| compound | case | theory | remark | ΔE_seg from a substitutional site in bulk TaN (negative = attractive) [eV] |
|---|---|---|---|---|
| O substituting for N at the (11-21) twin boundary in WC-type TaN | substituting on the most open N site, one solute atom per 0.66 nm² | DFT (r2SCAN) | not checked against measurements | -0.25 |